{"formula": "Cr3Se8Sn2", "sg": "C2/m", "case": "neutral selenium vacancy (V_Se) (next to 2 Cr and 1 Sn), supercell of 26 atoms", "xc": "HSEsol", "net magnetic moment of the simulation cell (spin only) [μ_B]": 18.4, "largest single-site spin moment (m_max) [μ_B]": 3.499}
{"formula": "BiCa2Na3O6", "sg": "Fddd", "case": "neutral calcium vacancy (V_Ca), supercell of 24 atoms", "xc": "r2SCAN", "net magnetic moment of the simulation cell (spin only) [μ_B]": 2, "largest single-site spin moment (m_max) [μ_B]": 0.387}
{"formula": "K6CuSi2O8", "sg": "P-1", "case": "S substituting for O (site 3 of 4), 6.25% S", "xc": "PBEsol", "net magnetic moment of the simulation cell (spin only) [μ_B]": 2, "largest single-site spin moment (m_max) [μ_B]": 0.538}
{"formula": "orthorhombic MgSiN2", "sg": "Pna21", "case": "Ge substituting for N (site 2 of 2), 1 in 16", "xc": "vdW-DF-cx", "net magnetic moment of the simulation cell (spin only) [μ_B]": 1, "largest single-site spin moment (m_max) [μ_B]": 0.479}
{"formula": "O4SnSr2", "sg": "Cmce", "case": "potassium dopant on a strontium site (K_Sr), 1 of 8 replaced", "xc": "PBEsol", "net magnetic moment of the simulation cell (spin only) [μ_B]": 1, "largest single-site spin moment (m_max) [μ_B]": 0.202}
{"formula": "SiN2", "sg": "Pa-3", "case": "V substituting for Si, 1 in 16", "xc": "DD-PBE0", "net magnetic moment of the simulation cell (spin only) [μ_B]": 1, "largest single-site spin moment (m_max) [μ_B]": 1.007}
{"formula": "Al6O12SSr4", "sg": "I-43m", "case": "tin dopant on an aluminum site (Sn_Al), 1 of 12 replaced", "xc": "r²SCAN+D3(BJ)", "net magnetic moment of the simulation cell (spin only) [μ_B]": 1, "largest single-site spin moment (m_max) [μ_B]": 0.125}
{"formula": "Mg2SiO4", "sg": "P-3m1", "case": "Cu substituting for Mg (site 2 of 2), 1 in 12", "xc": "LMBJ", "net magnetic moment of the simulation cell (spin only) [μ_B]": 1, "largest single-site spin moment (m_max) [μ_B]": 0.820}
{"formula": "F6MgPb", "sg": "R-3", "case": "indium dopant on a lead site (In_Pb), 1 of 4 replaced", "xc": "r2SCAN", "net magnetic moment of the simulation cell (spin only) [μ_B]": 1, "largest single-site spin moment (m_max) [μ_B]": 0.139}
{"formula": "CsN9Sr", "sg": "C2/c", "case": "sulfur dopant on a nitrogen site (S_N) (site 2 of 5), 1 of 36 replaced", "xc": "PBEsol", "net magnetic moment of the simulation cell (spin only) [μ_B]": 1, "largest single-site spin moment (m_max) [μ_B]": 0.190}
{"formula": "HfPtS6Zr", "sg": "P3m1", "case": "neutral sulfur vacancy (V_S) (site 3 of 6), supercell of 36 atoms", "xc": "r²SCAN+D3(BJ)", "remark": "doubtful: the moment doesn't fit the electron count, so bands are partly filled on this k-mesh", "net magnetic moment of the simulation cell (spin only) [μ_B]": 1.874, "largest single-site spin moment (m_max) [μ_B]": 0.237}
{"formula": "VIn2AlO6", "sg": "R3", "case": "Co substituting for V, 1 in 4", "xc": "r2SCAN", "net magnetic moment of the simulation cell (spin only) [μ_B]": 8, "largest single-site spin moment (m_max) [μ_B]": 2.607}
{"formula": "ilmenite NiO3Ti", "case": "iridium dopant on a nickel site (Ir_Ni), 1 of 8 replaced", "xc": "r2SCAN", "net magnetic moment of the simulation cell (spin only) [μ_B]": 13, "largest single-site spin moment (m_max) [μ_B]": 1.629}
{"formula": "scheelite-type MoO4Sr", "sg": "I4_1/a", "case": "ruthenium dopant on a strontium site (Ru_Sr), 1 of 4 replaced", "xc": "PBEsol", "net magnetic moment of the simulation cell (spin only) [μ_B]": 4, "largest single-site spin moment (m_max) [μ_B]": 3.034}
{"formula": "Al3As4Ga", "sg": "P3m1", "case": "neutral gallium antisite on the arsenic site (Ga_As) (site 4 of 4), supercell of 32 atoms", "xc": "mBJ", "remark": "doubtful", "net magnetic moment of the simulation cell (spin only) [μ_B]": 0.000}
{"formula": "anatase (O2Ti)", "case": "lutetium dopant on a titanium site (Lu_Ti), 1 of 10 replaced", "xc": "PBEsol", "net magnetic moment of the simulation cell (spin only) [μ_B]": 0.994, "largest single-site spin moment (m_max) [μ_B]": 0.102}
{"formula": "InNbO4", "sg": "P2/c", "case": "silver dopant on an indium site (Ag_In), x_Ag = 25%", "xc": "AM05", "remark": "doubtful: the moment doesn't fit the electron count, so bands are partly filled on this k-mesh", "net magnetic moment of the simulation cell (spin only) [μ_B]": 1.895, "largest single-site spin moment (m_max) [μ_B]": 0.656}
{"formula": "2H-AsGa", "case": "calcium dopant on a gallium site (Ca_Ga), 1 of 18 replaced", "xc": "PBEsol+D3(BJ)", "remark": "doubtful", "net magnetic moment of the simulation cell (spin only) [μ_B]": 0.020, "largest single-site spin moment (m_max) [μ_B]": 0.001}
{"formula": "Al2CdO6Sn", "sg": "R3", "case": "thallium dopant on a cadmium site (Tl_Cd), 1 of 7 replaced", "xc": "LDA", "remark": "doubtful: the moment doesn't fit the electron count, so bands are partly filled on this k-mesh", "net magnetic moment of the simulation cell (spin only) [μ_B]": 0.749, "largest single-site spin moment (m_max) [μ_B]": 0.362}
{"formula": "In3Sc3Se8Ti", "sg": "R-3m", "case": "cadmium dopant on an indium site (Cd_In), 1 of 6 replaced", "xc": "r²SCAN+D3(BJ)-ATM", "net magnetic moment of the simulation cell (spin only) [μ_B]": 1.031, "largest single-site spin moment (m_max) [μ_B]": 0.435}
{"formula": "Ge3Si3N8", "sg": "R3", "case": "Bi substituting for Ge, 1 in 6", "xc": "r2SCAN", "net magnetic moment of the simulation cell (spin only) [μ_B]": 0.999, "largest single-site spin moment (m_max) [μ_B]": 0.229}
{"formula": "F7Fe4O", "sg": "Imm2", "case": "osmium dopant on an iron site (Os_Fe) (site 1 of 3), 1 of 12 replaced", "xc": "r2SCAN", "remark": "doubtful: the moment doesn't fit the electron count, so bands are partly filled on this k-mesh", "net magnetic moment of the simulation cell (spin only) [μ_B]": 3.516, "largest single-site spin moment (m_max) [μ_B]": 3.814}
{"formula": "CsLaTe2", "sg": "R3m", "case": "bismuth dopant on a tellurium site (Bi_Te) (site 1 of 2), 1 of 14 replaced", "xc": "PBEsol", "net magnetic moment of the simulation cell (spin only) [μ_B]": 1, "largest single-site spin moment (m_max) [μ_B]": 0.371}
{"formula": "cubic O2Sn", "sg": "Pa-3", "case": "lithium dopant on a tin site (Li_Sn), 1 of 16 replaced", "xc": "LDA", "remark": "doubtful: a missing or small moment may come from starting with too little spin, or none", "net magnetic moment of the simulation cell (spin only) [μ_B]": 0.003, "largest single-site spin moment (m_max) [μ_B]": 0.000}